DFT results

Q: What does DFT (LDA) give for cubic In₃BP₄ (space group P-43m)?
A: The computed direct band gap is 0.999 eV.

Task: estimate the WC result for TaHfW2N4 (space group Pmm2) (Pmm2 order with 22% unlike pairs) (remark: doubtful: it includes the strain energy of another functional's geometry).
Answer: E_rel (reference: Pmm2 ordering, 44% unlike pairs) 48.96 meV per atom